Computed values

DFT-LDA predicts that Li3AcBi2 (P-3m1) (remark: doubtful: it includes the strain energy of another functional's geometry) has a formation enthalpy of -0.8 eV per atom. r2SCAN meta-GGA predicts that Bi2SbTe4 (Imma) has a density of states within about 0.4 eV of the Fermi energy of 0.363 states/eV per atom and a formation energy referenced to the Cmmm phases of Bi<sub>3</sub>Te<sub>4</sub> and Sb<sub>3</sub>Te<sub>4</sub> of -2.732 meV/atom. r2SCAN meta-GGA predicts that a neutral Sr interstitial in Sr2Zn2Sb2O (P63/mmc) (42-atom cell) (remark: doubtful) has a net spin magnetisation per cell of 0.378 μB and a largest on-site spin moment of 0.009 μB. r2SCAN+rVV10 gives In<sub>5</sub>AlAs<sub>4</sub>Sb<sub>2</sub> (Pm) (remark: doubtful: it includes the strain energy of another functional's geometry) a formation enthalpy of -0.3 eV per atom.